Calculated properties

When SrCa2Hg3 (P-3m1) is calculated with DFT (PBE), the density of states within about 0.4 eV of the Fermi energy is 0.617 states/eV per atom.

When NiCuZn2 (Pmmm) is calculated with r2SCAN meta-GGA (remark: doubtful: it includes the strain energy of another functional's geometry), the formation enthalpy is -0.2 eV/atom.

We ran DFT (PBE) on N substituting for O (next to 2 Si and 1 Sn) in SnSi3O8 (Cmmm) (12.5% N) and found that its total spin magnetic moment of the cell is 1 μB and its largest atomic spin magnetic moment is 0.268 μB.

When a sheet of Sb2Te3 (R-3m) (3 layers) is calculated with PBE+D3, the ionization potential is 3.7 eV.

When Sn incorporated on the Ti sublattice (Sn_Ti) in TiSi2O6 (C222) (1/4 substitution) is calculated with RPBE, the calculated largest gap near E_F is 4.034 eV and the calculated E_LUMO − E_HOMO is 4.034 eV.

We ran r2SCAN meta-GGA on the (100) surface of θ-Al2Cu (I4/mcm) (12.2 Å film) and found that its surface energy per unit area is 1.5 J/m2.

We ran RPBE on SnGe4STe4 (Cm) and found that its calculated largest gap near E_F is 0.744 eV and its calculated E_LUMO − E_HOMO is 0.744 eV.

We ran MACE-MPA-0+D3(BJ) (machine-learned potential) on In9AlGa2Se12 (P31m) and found that its incompressibility is 31 GPa.

When Ag3ClF2 (I4/mmm) is calculated with SCAN, the CBM effective mass is 0.41 m₀.

When Co incorporated on the Ni sublattice (Co_Ni) in PtNiSi (Imm2) (+3% biaxial strain in the (110) plane, 1/8 doping) is calculated with DFT (PBEsol), the density of states within about 0.4 eV of the Fermi energy is 0.399 states/eV per atom.

When Ba2CaB2O6 (C2/m) is calculated with HSE06@PBE, the calculated minimum direct energy gap is 5.999 eV.

When a (100) surface slab of AgIn (ca. 7 Å thick, in the ordered crystal's own setting, outermost In sites occupied by Bi) is calculated with DFT-LDA (remark: doubtful), the density of states within about 0.2 eV of the Fermi energy is 0.389 states/eV per atom.

When a freestanding sheet of MgCdCl2Br2 (Cm) (1-layer) is calculated with RPBE+D3 (remark: doubtful: it includes the strain energy of another functional's geometry), the formation enthalpy is -1.4 eV/atom.

We ran r2SCAN meta-GGA on a neutral P-site vacancy (V_P) (next to 1 Ga and 3 In) in In2GaP3 (P3m1) (24-atom host supercell) (remark: doubtful: the moment doesn't fit the electron count, so bands are partly filled on this k-mesh) and found that its total spin magnetic moment of the cell is 0.774 μB and its largest atomic spin magnetic moment is 0.089 μB.

When SrCaC2As4 (Pmmm) is calculated with r2SCAN meta-GGA, the density of states within about 0.4 eV of the Fermi energy is 0.136 states/eV per atom.

When hcp copper(0001) surface (thickness t = 8.2 Å) is calculated with r2SCAN meta-GGA, the vacuum work function is 4.8 eV. In the lab, Cu (phase not stated) shows a work function of 4.59 eV (one particular crystal face).

We ran DFT (PBEsol) on P incorporated on the C sublattice (P_C) (next to 3 Si and 1 Ta) in TaSiC2 (P3m1) (dopant: P, 25%) (remark: doubtful: the average over energy may be far from the value at the Fermi level itself, and can even change the other way) and found that its density of states within about 0.4 eV of the Fermi energy is 0.302 states/eV per atom.

When Al2In2Sb3N (Cmm2) is calculated with MACE-MPA-0 (machine-learned potential), the speed of sound (shear waves, polycrystal) is 1.729 km s⁻¹ and the Debye temperature (elastic) is 194.9 K.

When RbNaLi2O2 (Pmn21) is calculated with DFT (PBEsol), the volume per atom is 16 Å3/atom.

When a freestanding sheet of 4H-tin disulfide (P63mc) (1-layer) is calculated with revPBE+D3(BJ), the electron affinity (EA) is 5.4 eV. Experimentally, SnS2 (P-3m1) has an electron affinity of 4.2 eV.

We ran DFT-LDA on Sn incorporated on the Bi sublattice (Sn_Bi) (4-fold site) in Bi13O20 (I23) (1/13 substitution) and found that its density of states within about 0.4 eV of the Fermi energy is 0.000 states/eV per atom.

When VMoH (Cm) is calculated with DFT (PBE), the incompressibility is 217 GPa.

We ran DFT (PBE) on zinc-blende Si0.5Ge0.5 and found that its calculated band-gap energy is 0.7 eV. When Si0.5Ge0.5 (alloy, amorphous) is measured, the optical gap is 1.43 eV (film, hydrogenated a-Si,Ge:H, about 50 at.% Ge, magnetron sputtered, Tauc plot).

When indium(001) surface (I4/mmm) (thickness t = 13.6 Å) is calculated with DFT (PBEsol), the surface energy per unit area is 0.5 J/m2. In experiments on In (I4/mmm), the mean surface energy is 0.63 J/m² (generally measured just below the melting point).

When In4AlP3Sb2(11-20) surface (R3m) (thickness t = 6.4 Å) is calculated with DFT (PBEsol), the ionization potential is 5.0 eV.

We ran PET-OMat-S (machine-learned potential) on GaAlAsSb (P3m1) (remark: without LO-TO splitting) and found that its highest Γ-point phonon frequency is 312 cm-1.

When a neutral Sn-site vacancy (V_Sn) (site 1 of 3) in ordered Sn0.3Si0.7 (Cm) (supercell of 30 atoms, under tin-rich conditions) is calculated with r2SCAN meta-GGA (remark: doubtful), the defect formation enthalpy ΔH_f is 3.2 eV.

We ran DFT (PBE) on L12 AlFe3(111) surface (thickness t = 4.2 Å) and found that its vacuum work function is 4.8 eV.

We ran DFT (PBE) on N substituting for O (site 2 of 4) in Li4SiO4 (P-1) (1 in 16) and found that its total spin magnetic moment of the cell is 1 μB and its largest atomic spin magnetic moment is 0.480 μB.

When Si incorporated on the Ge sublattice (Si_Ge) (site 1 of 2) in Ni3Zn3Ge2 (Pmm2) (dopant: Si, 25%) is calculated with DFT (PBEsol), the density of states within about 0.4 eV of the Fermi energy is 0.407 states/eV per atom.

When a (100) surface slab of AgAl3 (slab thickness ca. 10 Å, Miller indices {111} in the underlying cubic lattice, In substitution at the outermost Al positions) is calculated with DFT (PBE) (remark: doubtful), the density of states within about 0.2 eV of the Fermi energy is 0.414 states/eV per atom.

We ran EAM (force field) on FeNi2 (I4/mmm) and found that its volume per atom is 11 Å3/atom.